DFT results

At the rev-vdW-DF2//r2SCAN+rVV10 level, the reaction N-H* + MoO2Cl2 → N-MoO2Cl* + HCl at a full inhibitor layer of hexafluoroacetylacetone (enol) (bound by Hhfac + NH2* → C5HO2F6* + NH3; 1.7 per nm²) on amorphous Si3N4 with 4.3 NH2 and 4.3 NH per nm² (1.16 nm² cell) (remark: not checked against measurements; its edge-sharing tetrahedra may be unusually reactive; one patch of a glass that a learned potential made; the slab has a lower form) shows a transition-state level, with the zero of energy at the separated reactants of 0.75 eV, a transition-state energy relative to the adsorbed state of 1.09 eV, an energy of the adsorbed products relative to the separated reactants of 0.43 eV and a ΔE_rxn (separated reactants → separated products) of 0.58 eV. At the r2SCAN+rVV10 level, WCl5 adsorbed on bare Ge(100), with buckled dimers (p(2×2)) (coverage 0.78 per nm², intact) (remark: this method missed its lab check; the gap nearly closes, so it's sensitive to the cell and method) shows an electronic adsorption energy ΔE_ads, exothermic negative of -2.23 eV.